Computed values

Q: What does optB86b-vdW give for LiCsSO4 [Pnma, #62]?
A: The ΔHf is -2.01 eV per atom.

Q: What does r2SCAN+D3 give for hexagonal Pr2O3?
A: The unit cell dimension a is 3.888 angstrom and the cell parameter along the c axis is 6.050 angstrom.
In the lab, Pr2O3 (P-3m1) shows a = 3.86, c = 6.01 Å (D5_2 type).